DFT results

crystal, space group, system, functional, remark, result, experiment
orthorhombic IrB, #63, +3% (010) biaxial strain, MACE-MPA-0 (machine-learned potential), -, volume 11.5 Å³ per atom, -
tetragonal Sc8Si, #139, -, r2SCAN, -, volume 22.8 Å³ per atom, -
hexagonal TaW2AlC2, #194, -, PBEsol, -, density of states within about 0.4 eV of the Fermi level 0.497 states/eV per atom, -
orthorhombic Fe6In2SnPb3, #44, -, r2SCAN+rVV10, not the ground state, density of states within about 0.4 eV of the Fermi level 0.544 states/eV per atom; spin polarisation near the Fermi level -27.73 %; largest spin moment on one atom 2.698 μB, -
orthorhombic RuP4, #20, in the FeP4 lattice, WC, -, calculated band gap 0.57 eV, "unstrained RuP4 (r, CdP4 type, P21/c): band gap = 0.38 eV (powder, 300 to 500 K, thermal gap, twice the resistivity activation energy, resistivity vs temperature)"
trigonal PdAu3Ga6, #156, under an applied pressure of 8 GPa, r2SCAN, -, lattice constant a 3.918 Å; lattice constant c 12.89 Å; density 10.81 g/cm³; mean distance to the nearest neighbour 2.538 Å; shortest distance from Pd to its first shell of neighbours 2.482 Å; longest distance from Pd to its first shell of neighbours 2.688 Å, -
tetragonal YBiTe, #129, -, r2SCAN, -, energy of formation -1.19 eV per atom, -
YGaS3, Pnma, -, HSE06, -, calculated band gap 2.29 eV, -
Zn2LaSi2, P4/mmm, on the lattice of Mg2LaSi2, AM05, -, density of states within about 0.2 eV of the Fermi level 0.349 states/eV per atom, -
hexagonal SrO, #194, +2% (11-20) biaxial strain, SCAN, -, median energy of the optical transitions 8.749 eV, -
tetragonal BeCu2ZrS4, #121, -, r2SCAN, -, density 4.021 g/cm³; mean distance to the nearest neighbour 2.207 Å; lattice constant a 5.366 Å; lattice constant c 10.20 Å; mean distance from the Zr site to its 4 nearest neighbours 2.443 Å, -
orthorhombic RuCo3Si8, #65, under an applied pressure of 8 GPa, GFN1-xTB (tight binding), -, volume 13.8 Å³ per atom, -